Calculated properties

| Formula | Case | Functional | Conduction band minimum below the vacuum level [eV] |
|---|---|---|---|
| ordered Bi<sub>2</sub>Se<sub>1.5</sub>Te<sub>1.5</sub> | sheet | HSE06 | 4.73 |
| ZrS<sub>2</sub> | sheet | rev-vdW-DF2 | 5.50 |